DFT results

formula, symmetry, system, functional, remark, result
AgIn2SbTe2, I-4m2, -, "r²SCAN with independent particles and HSE06's gap, at long wavelengths", -, long-wave birefringence by independent particles 0.035; long-wave refractive index by independent particles 3.23
CaMgF4, P21/c, -, GW (G0W0@r²SCAN), -, calculated band gap 12.23 eV
(11-23)-oriented YMg2Cr3S8 surface, R-3m, -, r²SCAN, may be polar, surface energy 0.79 J/m²
KNa2GdBr6, R3, -, "HSE06, on the structure from r²SCAN+rVV10", -, electronic permittivity 2.83
(110)-oriented SrGa2Sb2 surface, P2/m, -, r²SCAN, -, surface energy 0.53 J/m²
Ca8Ga8O19, Cm, -, r²SCAN, -, volume 12.3 Å³ per atom
ordered Mg0.25Zn0.75Te, I-42m, carriers: holes, "PBEsol, with HSE06's band energies", -, "acoustic phonons' share of the holes' resistance, to the nearest 5% 10 %; holes' density-of-states mass on HSE06's bands 0.85 mₑ"
NaNbO2, P63/mmc, -, DD-r²SCANH with spin-orbit coupling, -, calculated band gap 2.44 eV
FeSeO4 (iron(II) selenate), Cmcm, -, r²SCAN+U, -, formation energy -1.11 eV per atom
double perovskite LiLa2TaO6, -, gap: own, "MPB, on r²SCAN with the gap of PBE0", -, shortest wavelength at which a waveguide's dispersion is anomalous 530 nm
Hg2GeSiP4, I-4, -, r²SCAN, -, volume 21.8 Å³ per atom
KSmO2, R-3m, -, r²SCAN, -, lattice thermal conductivity along a at 300 K by the Boltzmann equation in r2SCAN 9.30 W/(m K); lattice thermal conductivity along b at 300 K by the Boltzmann equation in r2SCAN 9.30 W/(m K); lattice thermal conductivity along c at 300 K by the Boltzmann equation in r2SCAN 3.49 W/(m K); free path beyond which half of the heat is carried at 300 K by the Boltzmann equation in r2SCAN 27.5 nm; mean lattice thermal conductivity with one isotope of each element at 300 K by the Boltzmann equation in r2SCAN 7.53 W/(m K); share of the heat-carrying phonons' scattering that is by four-phonon collisions at 300 K by the Boltzmann equation in r2SCAN 9.0 %
(100)-oriented MgCd2S3 surface, Cmc21, -, r²SCAN, -, surface energy 0.45 J/m²
ThPd5Ag2, I4/mmm, -, r²SCAN+rVV10, -, formation energy -0.55 eV per atom
Bi4CdSe7, P-3m1, -, r²SCAN+rVV10, -, free path beyond which half of the heat is carried at 300 K by the Boltzmann equation in r2SCAN 22.9 nm; mean lattice thermal conductivity with one isotope of each element at 300 K by the Boltzmann equation in r2SCAN 1.50 W/(m K); share of the heat-carrying phonons' scattering that is by four-phonon collisions at 300 K by the Boltzmann equation in r2SCAN 6.4 %; lattice thermal conductivity in its best direction at 300 K by the Boltzmann equation in r2SCAN 1.98 W/(m K)
Y2Te3, Fddd, -, r²SCAN+D4, -, volume 34.9 Å³ per atom